Calculated properties

[rev-vdW-DF2] amorphous SiO2 with 4.1 OH per nm², band of the Ru-C stretch of CH bonded to two C and Ru (the higher in wavenumber of 2 such; 2 modes per cell) at the reacting site before the step O-H* + O-Ru(EtCp)* → (O)2Ru* + EtCpH (earlier: Ru(EtCp)(dmpd) binds at O-H and loses dmpd as Hdmpd; dmpd = 2,4-dimethylpentadienyl), 1.5 nm² cell (remark: such values missed their lab check in r2SCAN+rVV10; one small patch, and a learned potential made the glass; less sure, as it couples to atoms that were held): harmonic wavenumber (intensity-weighted mean) = 483 cm-1